First-principles data

rigid-ion Morse (force field) gives Sr2ZrSnO6 (I4/m) ((001) plane strained biaxially by +2.25%) a strain energy per atom of 12.22 meV atom⁻¹ and a mean in-plane stress σ_∥ (positive = tensile) of 6.092 GPa.

WC gives alabandite (MnS) (remark: not the ground state) a θ_D from elastic constants of 396.8 K. As measured, it has a Debye temperature of 419 K (NaCl type, from elastic constants).

LDA gives HfNiGe2Si2 (F222) a formation enthalpy of -0.14 eV atom⁻¹.

r2SCAN+SOC gives Pb3Si5 (Pmm2) (+1% [100] uniaxial strain) an electronic DOS in a window of about ±0.2 eV centered on the Fermi energy of 0.208 states/eV per atom.

PBE predicts that TiPd3Al2 (P-3m1) has an atomic volume of 15.1 A^3/atom.

rev-vdW-DF2 predicts that ScGe2SbTe5 (P3m1) (+1% biaxial strain in the (0001) plane, other dimensions held) has a reciprocal of the direction-averaged inverse hole effective mass of 0.151 mₑ, a strain energy per atom of 1.710 meV atom⁻¹ and a mean in-plane stress σ_∥ (positive = tensile) of 0.975 GPa.

optB86b-vdW predicts that CsO (Immm) (at the lattice parameters of RbO) has a reciprocal of the direction-averaged inverse hole effective mass of 1.314 mₑ.

PBEsol predicts that LiMgPdSn (F-43m) has a lowest zone-centre optic mode frequency (negative when imaginary) of 129.6 cm-1.

RPBE predicts that NbGe2 (I4/mmm) has an electronic DOS in a window of about ±0.2 eV centered on the Fermi energy of 0.315 states/eV per atom and a ⟨v_F⟩ of 6.924 10⁵ m/s.

PBE gives Ta2Nb3N5 (Cm) ((001) biaxial strain, ε_∥ = +2%, ε_⊥ = 0) a strain energy per atom of 20.47 meV atom⁻¹ and a mean in-plane stress σ_∥ (positive = tensile) of 14.54 GPa.

LAK predicts that Ge3Si3N8 (P-6) ((0001) biaxial strain, ε_∥ = -3%, ε_⊥ = 0) has a reciprocal of the direction-averaged inverse hole effective mass of 1.549 mₑ.

optB88-vdW predicts that corundum V2O3 (R-3c) (on the lattice of Cr2O3) has a net magnetic moment μ of 0.00 μB/atom.

r2SCAN+rVV10 gives InAlSb2 (P3m1) an atomic volume of 31.9 A^3/atom.

r2SCAN predicts that Lu2CoAl8 (P4/mmm) (remark: doubtful: it includes the strain energy of another functional's geometry) has a formation enthalpy of -0.46 eV atom⁻¹.

PBEsol predicts that TiRu2NiSi4 (Pm) has an atomic volume of 13.5 A^3/atom.

r2SCAN gives CoAg (P63/mmc) an electronic DOS in a window of about ±0.2 eV centered on the Fermi energy of 0.480 states/eV per atom, a ⟨v_F⟩ of 5.843 10⁵ m/s, a spin polarization near the Fermi level of -44.81 % and a max. atomic spin moment m_s of 2.018 Bohr magnetons.